DFT results

PBE with spin-orbit coupling, by independent particles and with the shift to G0W0's gap, at long wavelengths gives Cs2NaIrF6 (space group #225) (gap: G0W0, wavelength: 589, thickness: 500) a static refractive index (independent-particle approximation with spin-orbit coupling) of 1.56 and a long-wavelength birefringence in the independent-particle approximation with spin-orbit coupling of 0.000. r2SCAN+U+rVV10 predicts that CrVO3(OH) (space group #6) has a site magnetic moment (max.) of 2.39 μ_B, a J_s of 0.76 T and a ferromagnetic stabilization energy relative to the lowest competing magnetic order of 17 meV per magnetic atom. DFT-r2SCAN gives cobalt dioxide (space group #122) a site magnetic moment (max.) of 2.60 μ_B, a J_s of 0.00 T and a ferromagnetic stabilization energy relative to the lowest competing magnetic order of -549 meV per magnetic atom. DFT-r2SCAN predicts that PuSiO4 (space group I41/amd) has a calculated lowest direct bandgap of 1.48 eV. DFT-r2SCAN predicts that potassium trifluoroargentate(II) (space group #62) has a ρ_calc of 4.28 g/cm^3, an E_hull (compound itself excluded from the hull) of -26 meV atom⁻¹ and a density of states at the Fermi level of 0.29 per eV per atom. r2SCAN+rVV10 predicts that PaSbTe (space group #139) has a net spin moment of 0.0 Bohr magnetons per atom. DFT-PBE gives LuMgO(BO3) (space group #12) an E_form of -2.9 eV per atom. DFT-r2SCAN gives Sr2BC2N2(CN) (space group #2) a net spin moment of 0.0 Bohr magnetons per atom.